Cu2Mo2O7 (001) (No. 2), on: cation
functional: r²SCAN+U
CO adsorption energy at a metal or metalloid cation site: -1.08 eV
H2O adsorption energy at a metal or metalloid cation site: -0.57 eV
cation-site adsorption energy of CO relative to that of H2O: -0.51 eV

MoO6Sr2Zr (100) (No. 14), on: cation
functional: DFT (r2SCAN)
CO adsorption energy at a metal or metalloid cation site: -1.39 eV